First-principles data

tetragonal Mn-Fe-Pt compound MnFePt6 (P4/mmm) | PET-OMat-S (machine-learned potential) | lowest optical phonon at the zone centre (negative if imaginary) 63.86 cm⁻¹
cubic nickel diarsenide (Pa-3), on the lattice of PtAs2 | GGA-PBE | lowest optical phonon at the zone centre (negative if imaginary) 85.44 cm⁻¹
zinc-blende aluminum monophosphide, +1.2% uniaxial strain along [110] | r²SCAN | lowest optical phonon at the zone centre (negative if imaginary) 434.3 cm⁻¹
CdI2-type magnesium dibromide | PET-MAD-S 1.6+D3(BJ) (machine-learned potential) | lowest optical phonon at the zone centre (negative if imaginary) 98.46 cm⁻¹
Ir2AlSi2 (P-3m1) | MACE-MPA-0 (machine-learned potential) | lowest optical phonon at the zone centre (negative if imaginary) 106.8 cm⁻¹
orthorhombic La-Au compound LaAu (Cmcm), +1% biaxial strain in the (001) plane | vdW-DF2 (remark: doubtful: the pseudopotential, basis or grid may have caused an error) | lowest optical phonon at the zone centre (negative if imaginary) 55.99 cm⁻¹
monoclinic sodium orthothioborate (C2/c), +1.5% shear strain between [001] and [010] | GGA-PBEsol | lowest optical phonon at the zone centre (negative if imaginary) 33.01 cm⁻¹ | mean electronic relative permittivity 3.810 | long-wavelength refractive index (mean over directions) 1.952
orthorhombic Ba-Sr-Al compound BaSrAl8 (Cmmm) | SevenNet-0 (machine-learned potential) | lowest optical phonon at the zone centre (negative if imaginary) 35.53 cm⁻¹